{"compound": "clean Al(111)", "system": "reaction WF5* → WF4* + F* (further dissociation; following WF6 → WF5* + F*; the grafted W is bonded to four Al of the surface), slab model with a 1.10 nm² lateral cell", "method": "RPBE//r²SCAN+rVV10", "remark": "not checked against measurements; a structure isn't fully relaxed; the initial surface has a lower form; the starting surface has a lower form", "reaction energy for forming the product at the most favorable site found [eV]": -0.85}